Calculations on a layer of N adatoms on tetragonal MoSi2(110) with Mo/Si termination (slab cell with a surface area of 1.25 nm²) with harmonic free energies on rev-vdW-DF2 (remark: not checked against measurements; rough, and ignores reactions; a lower bound, as no denser layer was counted) yield a θ_eq(200 °C, 10 Pa N2) of 2.4 per nm², a θ_eq(300 °C, 10 Pa N2) of 2.4 per nm² and a θ_eq(400 °C, 10 Pa N2) of 2.4 per nm².